Calculated properties

formula, space group, system, theory, remark, result
Nb2WCN2, P-6m2, "(11-20) surface, 5.9 Å film", DFT-r2SCAN, -, "near-Fermi-level density of states (DOS, window half-width ≈ 0.2 eV) 0.499 states/eV per atom"
MnSr2O3F, P4/nmm, "K at the Sr position (next to 5 F and 4 O), 25% K-doped", MS-B86bl, not the ground state, "near-Fermi-level density of states (DOS, window half-width ≈ 0.4 eV) 0.119 states/eV per atom; near-EF spin polarization 96.73 %; cell spin magnetic moment 7 Bohr magnetons; maximum local spin moment 3.368 Bohr magnetons"
Rh3Co2Ru2Ti, Pmm2, -, MS0, -, magnetization M 0.47 Bohr magnetons per atom
Ga5InAs4Sb2, P3m1, "Ge at the Ga position (site 5 of 5), 1 in every 15 substituted", DFT-HSE06, -, theoretical energy separation between the highest filled and lowest empty states 0.000 eV
ordered GaAs0.75Sb0.25, Pmm2, "Ge at the As position (site 1 of 2), 1 in every 12 substituted", DFT-r2SCAN, doubtful, ΔE_sub 1.09 eV
Bi4La3Ca, Pm-3m, "Y at the La position, 1 in every 12 substituted", SOGGA, doubtful: it includes the strain energy of another functional's geometry, ΔE_sub 0.23 eV
InIrY4, F-43m, "Co at the Ir position, 1 in every 4 substituted", r2SCAN+rVV10, -, ΔE_sub 2.16 eV
Cs2PdH2, Pnnm, "(001) surface, 8.1 Å film", DFT-HSE06, -, electron affinity (EA) 1.13 eV
Al4PtRu3, R-3m, -, PET-MAD-S 1.6 (machine-learned potential), -, bulk modulus B0 202 GPa
CdVO3, Pnma, "(100) surface, 21.4 Å film", DFT-PBEsol, -, workfunction 3.55 eV
ordered In0.6Al0.4As0.2Sb0.8, C2, "Bi at the Sb position (site 3 of 4), 1 in every 12 substituted", DFT-HSE06, -, ΔE_sub 0.51 eV
Al2In2Sc3N7, R3m, "O at the N position (site 7 of 7), 14.3% O-doped", DFT-r2SCAN, -, cell length a 3.119 Å; unit-cell parameter c 55.95 Å; average nearest-neighbor distance at the 6-coordinate dopant site 2.504 Å; lattice volume change on a per-atom basis 3.544 %
InTlAg2S4, I-4, -, DFT (LDA), -, ΔEf -0.36 eV atom⁻¹
V2CGe, P63/mmc, "(11-20) surface, 4.5 Å film", DFT-r2SCAN, -, surface formation energy 2.49 J/m²
FeRbO6I, P312, "neutral Ar interstitial, supercell size: 27 atoms", DFT-r2SCAN, -, cell spin magnetic moment 6 Bohr magnetons; maximum local spin moment 1.720 Bohr magnetons
ordered Cs2Cd0.5Zn0.5Pb, C2/m, "neutral Zn vacancy defect, supercell size: 32 atoms", r2SCAN+rVV10, -, theoretical energy separation between the highest filled and lowest empty states 0.139 eV
PbI2, P3m1, "nanosheet, 3-layer", DFT-r2SCAN, -, electron affinity (EA) 3.70 eV
ordered Mg0.5Hg0.5I, P6_3/mmc, "neutral I vacancy defect, supercell size: 32 atoms", DFT-HSE06, -, theoretical largest spacing between adjacent energy levels near the Fermi level 1.335 eV; theoretical energy separation between the highest filled and lowest empty states 0.435 eV; cell spin magnetic moment 1 Bohr magnetons; maximum local spin moment 0.077 Bohr magnetons
MoW2Nb, F-43m, -, DFT-r2SCAN, -, cell length a 6.381 Å; mass density 14.22 g/cm³; mean nearest-neighbor separation 2.763 Å; shortest interatomic contact 2.763 Å
BaPdSn, P213, -, AM05, -, theoretical band-gap energy 0.00 eV
Ga2BP3, Cm, "(010) surface, 16.3-Å-thick slab", DFT-r2SCAN, -, ionisation energy 5.35 eV
Ge2As2Te5, P-3m1, "In at the Te position (next to 3 As), 1 in every 20 substituted", DFT-HSE06, doubtful: it includes the strain energy of another functional's geometry, ΔE_sub 0.04 eV
UO2F2, R-3m, "nanosheet, 1-layer", HISS+SOC, -, electron affinity (EA) 5.05 eV
Ir4CuAl3, Fmmm, -, DFT-r2SCAN, -, mean atomic volume 13.3 Å^3/atom
CoMg2Li9O3, P-3m1, -, PET-OMat-S (machine-learned potential), -, mean atomic volume 13.3 Å^3/atom
Nb4Ta3, I4/mmm, "Mo at the Ta position (site 1 of 2), 1 in every 15 substituted", r2SCAN+SOC, -, "near-Fermi-level density of states (DOS, window half-width ≈ 0.4 eV) 1.300 states/eV per atom"
ZrCo4Ge6, I-42m, "(001) surface, 4.3 Å film", DFT (LDA), doubtful: it includes the strain energy of another functional's geometry, surface formation energy 1.81 J/m²
RhPt2Zn, I4/mmm, "(100) surface, 5.8 Å film", WC, doubtful: it includes the strain energy of another functional's geometry, surface formation energy 2.28 J/m²
CaCO3, P-1, "(001) surface, 12.5-Å-thick slab", DFT-r2SCAN, -, electron affinity (EA) 0.99 eV
ZnPt5Ta4, P4/mmm, "(101) surface, 8.3-Å-thick slab", DFT-r2SCAN, -, "near-Fermi-level density of states (DOS, window half-width ≈ 0.2 eV) 0.622 states/eV per atom"
BaLi2SiSTe2Se, Cm, -, DFT-r2SCAN, -, longitudinal sound velocity vl (polycrystalline) 3.542 km s⁻¹; polycrystalline transverse sound velocity 1.958 km s⁻¹; elastic Debye temperature θD 215.0 K
CdSeO4, Pmn2_1, "(100) surface, 13.1-Å-thick slab", MACE-MPA-0+D3(BJ) (machine-learned potential), -, surface formation energy 0.56 J/m²